First-principles data

1. orthorhombic Fr3O4At (Imm2): DFT-HSE06 calculated minimum direct energy gap 3.06 eV, calculated band gap in the presence of spin-orbit coupling 2.85 eV, calculated lowest direct bandgap including spin-orbit interaction 2.90 eV